Task: estimate the result of a collision-limit estimate on r²SCAN-D4//PBE0-D3(BJ) for the gas-phase reaction Os(PF3)5 → Os(PF3)4 + PF3 (remark: not checked against measurements).
Answer: upper bound on log10(k∞/s⁻¹) at 300 °C 0.2

Task: estimate the result of a collision-limit estimate on ωB97M-V//PBE0-D3(BJ) for the gas-phase reaction TiCl3(OSiMe3) → TiCl3 + OSiMe3 (remark: not checked against measurements; unsure, as CCSD(T) disagrees).
Answer: upper bound on log10(k∞/s⁻¹) at 200 °C -29.9, upper bound on log10(k∞/s⁻¹) at 300 °C -21.3 and upper bound on log10(k∞/s⁻¹) at 400 °C -15.3

Q: What does a collision-limit estimate on ωB97M(2)//PBE0-D3(BJ) give for the gas-phase reaction AlMeCl2(py) → AlMeCl2 + pyridine (py: pyridine) (remark: not checked against measurements)?
A: The upper bound on log10(k∞/s⁻¹) at 200 °C is 2.8, the upper bound on log10(k∞/s⁻¹) at 300 °C is 5.6 and the upper bound on log10(k∞/s⁻¹) at 400 °C is 7.6.

Q: What does a collision-limit estimate on CCSD(T)//PBE0-D3(BJ) give for the gas-phase reaction GaMe2(iPr) → GaMe2 + iPr (remark: not checked against measurements)?
A: The upper bound on log10(k∞/s⁻¹) at 400 °C is -2.8.